compound; symmetry; case; theory; remark; result
W; Im-3m, cubic; Te substitutional (TeW); LAK + defect scattering theory; spin-orbit coupling would change it; dρ_0/dc (c → 0) 9.58 μΩ cm per at.%
bare monoclinic HfO2(-111); -; "F atom (in C4F5; bonded to C; F-C 1.38 Å; one of 2 alike) of reacted hexafluorobutadiene (split into C4F5 (on Hf and O) and F (on Hf)), coverage 0.76 per nm²"; r2SCAN+rVV10; other products may be lower; Δz above the uppermost heavy atom of the adsorbate-free surface 1.8 Å
isolated neutral Li–N diatomic system; -; energetically most favorable electronic state identified; scalar-relativistic r2SCAN; -; "E_HOMO at R = 1.2 Å -4.66 eV; E_HOMO at R = 1.3 Å -4.35 eV; E_HOMO at R = 1.4 Å -4.09 eV; E_HOMO at R = 1.5 Å -3.86 eV"
amorphous In-Ga-Zn oxide (In:Ga:Zn = 10:1:1); -; "O atom (bonded to 4 In; 3.30 Å from the defect) at an O vacancy (charge +2; the missing O was bonded to 2 In and 1 Zn; nearest metals In at 2.1 Å, Zn at 2.2 Å, In at 2.6 Å, In at 3.3 Å and In at 3.4 Å)"; r2SCAN; "such values missed their lab check; a learned potential made the glass"; "NQCC C_Q for ¹⁷O 2.53 MHz; η (EFG) 0.19"
(SH)_Se in free-standing monolayer InSe; -; -; dielectric-dependent range-separated hybrid r2SCAN; "depends on the cell's size; one charge is never the lowest in HSE06 (negative U); such values missed their lab check"; "acceptor ionization energy (0/−) 1.74 eV; (0/−) level's depth below the conduction band minimum 1.44 eV; ε(0/-1) vs. vacuum -5.20 eV"
amorphous In-Ga-Zn oxide (In:Ga:Zn = 3:2:1); -; "In atom (neighbours O at 2.10, 2.11, 2.13, 2.19, 2.25 and 2.29 Å; nearest metal Ga at 3.07 Å; 4.93 Å from the defect) at an O vacancy (charge +1; the missing O was bonded to 1 In, 1 Ga and 1 Zn; nearest metals Ga at 1.9 Å, Zn at 2.5 Å, In at 2.6 Å, In at 3.1 Å and Ga at 3.4 Å)"; HSE06 on r2SCAN geometries; "not checked against measurements; a learned potential made the glass; it may ionize in a larger cell; this method's Ga and In couplings were 30 to 70% too small in two measured radicals; the isotropic part lacks core polarization; this form is never the stable one in HSE06"; "¹¹⁵In isotropic hyperfine coupling constant 67.6 MHz; ¹¹⁵In hyperfine interaction along the principal axis of weakest coupling 65.9 MHz; ¹¹⁵In hyperfine interaction along the principal axis of second-strongest coupling 66.1 MHz; ¹¹⁵In hyperfine coupling tensor principal component (largest in magnitude) 70.8 MHz"
the gas-phase dissociative ionization e⁻ + ZrO(OH)2 → Zr(OH)2⁺ + O + 2 e⁻; -; -; PBE0-D3(BJ)//ωB97X-D3(BJ); not checked against measurements; thermodynamic threshold (T = 0 K) 13.43 eV
isolated neutral O–La diatomic system; -; lowest electronic state found, unrestricted calculation; scalar-relativistic PBE0; "the basis may hold a barely bound electron too tightly; unlike r2SCAN's"; N↑ − N↓ at 0.35 Å separation 3
Ni2Al3; P-3m1; (10-10) surface, outer planes as cut: AlNi/Al/AlNi/AlNi at depths of 0.0/1.2/2.3/3.5 Å, axes: 4.0 × 4.0 × 4.9 Å; r2SCAN+rVV10//rev-vdW-DF2; not checked against measurements; work function 4.70 eV
tetragonal (P42/nmc) Hf0.5Zr0.5O2 with Ba on 3.12% of the cation sites and compensating vacancies on 1.56% of the O sites; -; clamped to the polar phase's (001) plane at -2% biaxial strain, in its own lowest orientation, one quasi-random Zr16Hf15BaO63 cell; r2SCAN+rVV10; the tetragonal cell is distorted, and is tetragonal only on average; "average Bader charge of Ba 1.54 e; average Bader charge of Hf 2.72 e; average Bader charge of Zr 2.69 e; average Bader charge of O -1.36 e"
InAs; F-43m, cubic; γ-line for a rigid shift of 1/2[1-10] on the (111) plane, shuffle-type slip, 10×10²⁰ h⁺/cm³ of free carriers; HSE06 on r2SCAN geometries; "not checked against measurements; the cell has little or no gap"; γ_us (normal relaxation only) 860 mJ/m²
gas-phase dissociative electron attachment e⁻ + AlMeI → AlMe + I⁻; -; -; ωB97M-V//ωB97X-D3(BJ); not checked against measurements; thermodynamic threshold (T = 0 K) -0.95 eV
gas-phase negative ion formation via e⁻ + IrS2 → IrS⁻ + S; -; -; r2SCAN-D4//ωB97X-D3(BJ); not checked against measurements; thermodynamic threshold (T = 0 K) 2.44 eV
SiO2; P3_121, trigonal; low-quartz structure, shear plane (01-11), shear direction [2-1-10], all other stresses zero; RPBE; "not checked against measurements; the indices depend on the axes' setting, which may be turned 180° about c from the usual one"; engineering shear strain at peak shear stress 30.3 %
gaseous OPh⁺; -; singlet, cation of: phenoxyl radical; ωB97X-D3(BJ); -; "r(C–O) 1.205 Å; shortest carbon–carbon bond length 1.352 Å; largest bonded C–C distance 1.494 Å; r_min(C–H bond) 1.083 Å; longest C–H bond length 1.088 Å"
hydroxylated monoclinic ZrO2 (-111) surface with a bridging OH density of 4.5 nm⁻²; -; "reaction [C4H8O]H* + Hf(NMe2)4 → [C4H8O]Hf(NMe2)3* + HNMe2 (Hf(NMe2)4 = tetrakis(dimethylamido)hafnium) at a full inhibitor layer of butanal (bound by butanal + H* → C4H9O*; 3.0 per nm²), surface cell area 1.33 nm²"; r2SCAN+rVV10; -; "transition-state H–N distance (reacting atoms) 2.40 Å; transition-state Hf–O distance (reacting atoms) 2.42 Å; transition-state O–H distance (reacting atoms) 0.97 Å; transition-state Hf–N distance (reacting atoms) 2.09 Å"
reaction N2* → 2 N* on Ni/Si-terminated NiSi(010) (axes b < a < c); -; -; rev-vdW-DF2; not checked against measurements; reaction energy for separately adsorbed reactants and products -1.74 eV
clean Ir(111); -; reaction N2H4 → NHNH2* + H* (dissociative adsorption), 1.02 nm² supercell; r2SCAN+rVV10; -; "TS bond length of the H–N bond that is cleaved 1.47 Å; lower limit of the transition-state imaginary frequency 1066 cm-1"
wurtzite GaN with O on 12.5% of the anion sites and compensating vacancies on 4.17% of the cation sites; -; stress-free, Ga46N42O6 cell; HSE06 on r2SCAN+rVV10 geometries; this method missed its lab check; calculated electronic band gap (counting any defect levels) 2.67 eV
polar orthorhombic (Pca21) Hf0.75Zr0.25O2 with uncompensated vacancies on 3.12% of the O sites; -; stress-free, one quasi-random Hf24Zr8O62 cell, uniform polarization reversal with the polar and spacer layers swapping roles; PBEsol; "not checked against measurements; an electronic state is unsure"; ΔE(reversed − initial), same dopant site occupancy 15.7 meV per formula unit
V_O defect in the interface region of Si4O5N2 on Si(001); -; at a depth of 0.4 Å in amorphous Si4O5N2 from interface 2, 2-fold coordinated by Si; TASK; "one site in one model; shallow levels aren't counted"; charge state stable for all Fermi levels in the Si band gap 0.00 e
SrPdIn4; Cmcm; r2SCAN structure, axes a < c < b; r2SCAN; -; "resistivity–mean free path product for transport along a, constant-λ approximation 12.9 ×10⁻¹⁶ Ω m²; ρ₀λ product along b (constant mean free path approximation) 22.0 ×10⁻¹⁶ Ω m²; ρλ along the c axis at constant λ 18.6 ×10⁻¹⁶ Ω m²; ratio λ/⟨σ⟩ of mean free path to direction-averaged conductivity (constant λ) 17.0 ×10⁻¹⁶ Ω m²"
a rearranged form of amorphous Ta2O5 with OH, after adsorbing 6.3 HF per nm²; -; 1.27 nm² cell; r2SCAN+rVV10; "a rebuilt layer, which a real surface needn't reach; from a provisional projection; one patch of a glass that a learned potential made"; "ICOHP(H-O), mean for added H bonded to 1 O -9.25 eV; mean BO(H–O) by ICOBI, added H bonded to 1 O 0.74"
amorphous In-Ga-Zn-O (In:Ga:Zn = 1:1:2); -; "Zn atom (bonded to 4 O; 2.27 Å from the defect) at interstitial H (charge -1; as H on metal; nearest metals Zn at 1.7 Å, In at 1.9 Å, Zn at 2.3 Å, Zn at 2.9 Å and Ga at 3.1 Å)"; LAK on r2SCAN geometries; "such values missed their lab check; a learned potential made the glass; usually not the lowest form at this charge; includes a lasting rearrangement of the glass"; nuclear quadrupole coupling constant C_Q of ⁶⁷Zn -28.6 MHz